Simulation summary

At the r2SCAN meta-GGA level, F diffusion along the Ir(111)/Ti-terminated TiN(111) coincidence interface (16:13 heterointerface supercell, azimuthal angle 13.9°, misfit strain of 0.8% and 0.8% accommodated in TiN) (remark: this method missed its lab check; an idealized interface; metastable, as the host can rebuild around the defect) shows an E(F_Ir + V_Ir pair) − E(most stable F state there) of 0.70 eV.